Simulation summary

r2SCAN run on amorphous oxide of In and Zn in the atomic ratio 1:1, In atom (neighbours O at 2.12, 2.15, 2.16, 2.18 and 2.23 Å; nearest metal Zn at 3.01 Å; 4.53 Å from the defect) at an O vacancy holding one H (charge 0; as H on metal; the missing O was bonded to 1 In and 2 Zn; nearest metals Zn at 1.6 Å, In at 2.1 Å, Zn at 2.3 Å, In at 2.9 Å and Zn at 3.4 Å) (remark: not checked against measurements; a learned potential made the glass; this method's Ga and In couplings were 30 to 70% too small in two measured radicals; the isotropic part lacks core polarization; this form is never the stable one in HSE06) finished: A_iso(¹¹⁵In) = 87.6 MHz, ¹¹⁵In hyperfine coupling tensor principal component (smallest in magnitude) = 82.3 MHz, middle eigenvalue of the In-115 hyperfine matrix (ordered by magnitude) = 82.7 MHz, ¹¹⁵In HFCC (largest-magnitude principal component) = 97.8 MHz
DD-RSH-CAM run on orthorhombic perovskite PbZrO3 in Pbam, substitutional nitrogen on the oxygen site, on the 4f site with 2 Zr neighbours at a mean 2.05 Å (remark: this charge state isn't settled) finished: nearest-neighbour N–O distance, charge state +5 = 1.24 Å, distance of the N atom from the lattice site, charge +5 = 1.61 Å, nearest-neighbour N–O distance, charge state +2 = 1.34 Å, distance of the N atom from the lattice site, charge +2 = 0.68 Å, nearest-neighbour N–Zr distance, charge state -1 = 2.07 Å, distance of the N atom from the lattice site, charge -1 = 0.24 Å
HSE06 run on HfSiO4 in I41/amd, Bi on Hf's site, charge 0, spin 1/2, about D2d symmetry finished: net unpaired spin on all bismuth atoms combined = 0.27 electrons, net unpaired spin on all hafnium atoms combined = -0.01 electrons, net unpaired spin on all oxygen atoms combined = 0.72 electrons, net unpaired spin on all silicon atoms combined = 0.02 electrons
optB88-vdW on rev-vdW-DF2 geometries run on bare Re(0001), ordered monolayer of the phosphonic acid C4H11O3P (R-PO(OH)2 → RPO3H* + ½ H2, R = butyl) (remark: this kind of calculation missed its lab check) finished: surface coverage that minimizes the energy per molecule (out of 3.81, 4.36 and 5.08) = 5.08 molecules/nm²
ωB97X-D3(BJ) run on the transition state of the gas-phase protolysis Al(CH3)Cl2 + HCl → AlCl3 + CH4, singlet path finished: r(H–C) for the bond being formed = 1.63 Å, Mayer bond order between the bond-forming H and C atoms = 0.22
r2SCAN with semicore states run on amorphous indium gallium zinc oxide with an atomic ratio of In:Ga:Zn = 1:4:1, O atom (bonded to 2 Ga and 2 Zn at 1.87 to 2.33 Å), defect-free, quenched sample 3 (remark: such values missed their lab check; a learned potential made the glass) finished: ¹⁷O quadrupolar coupling constant C_Q = 4.77 MHz
ωB97M-V//r2SCAN+rVV10 run on TaCl5 on the unhydroxylated, clean rutile TiO2(110) slab, coverage 0.87 per nm², reacted: split into TaCl4 (on O and Ti) and Cl (on Ti), 1 Ta-Cl bond opened (remark: not checked against measurements; depends on the slab's thickness; other products may be lower) finished: E_ads for reactive adsorption from the gas phase (negative if exothermic) = -2.82 eV
PBEsol at r2SCAN's lattice run on monoclinic ZrO2, germanium–oxygen defect pair (Ge_Zr–O_i), charge 0, at a 4-fold site of O, C1 symmetry (remark: the structure may be metastable in r2SCAN) finished: d(O–O) at the defect = 1.428 Å